Simulation summary

r2SCAN run on HfN5Sc4 [I4/mmm, no. 139], (001) surface finished: surface formation energy = 1.5 J/m²
r2SCAN run on Si2BP [Pna21], (100) surface finished: surface formation energy = 1.5 J/m²
r2SCAN run on ZnSc2S4 [Fd-3m], (100) surface finished: surface formation energy = 0.7 J/m²
r2SCAN run on alpha-O6P2Zn, (110) surface finished: surface formation energy = 0.6 J/m²
r2SCAN+rVV10 run on Ag3Cl4Cu [Pmn21, no. 31], (110) surface finished: surface formation energy = 0.2 J/m²
r2SCAN run on Al2Te6Zn3 [C2, no. 5], (10-2) surface finished: surface formation energy = 0.4 J/m²
r2SCAN+rVV10 run on STeZn2 [R3m, no. 160], (11-20) surface finished: surface formation energy = 0.4 J/m²
r2SCAN run on Ir3Os [Pm-3m, no. 221], (211) surface finished: surface formation energy = 3.1 J/m²
r2SCAN+rVV10 run on orthorhombic F6Te, (001) surface finished: surface formation energy = 0.1 J/m²
r2SCAN run on Ca3YZn4 [Amm2, no. 38], (001) surface finished: surface formation energy = 0.6 J/m²
r2SCAN run on NbO4Ta [C2/m, no. 12], (100) surface finished: surface formation energy = 1.2 J/m²
r2SCAN run on Ti2Si3 [Fmmm], (101) surface finished: surface formation energy = 1.5 J/m²